First-principles data

Task: estimate the scalar-relativistic MP2 result for an isolated pair of neutral Ar and Sc atoms (lowest electronic state found, spin-unrestricted) (remark: unlike r2SCAN's).
Answer: number of excess majority-spin electrons at a distance of 0.7 Å 1 and number of excess majority-spin electrons at a distance of 1 Å 3

Q: What does scalar-relativistic LDA give for an isolated system of one neutral manganese atom and one neutral silver atom (lowest state identified, spin-unrestricted SCF) (remark: unlike r2SCAN's)?
A: The number of excess majority-spin electrons at a distance of 1.5 Å is 4.